Computed values

Task: estimate the PBE+rVV10L result for CdCl2-type CoCl2 (uniaxial [11-20] strain of +0.8%).
Answer: magnetic moment per atom 1.00 μB/atom

Task: estimate the GGA-PBE result for Co1 Cu1 Pt1 in I4mm.
Answer: magnetic moment per atom 0.71 μB/atom

Task: estimate the PBE+U result for In2CrNiO6 in P21/c.
Answer: magnetic moment per atom 0.40 μB/atom

Task: estimate the LDA result for Ni1 Sc1 in Pm-3m (at the lattice parameters of NiTi).
Answer: magnetic moment per atom 0.00 μB/atom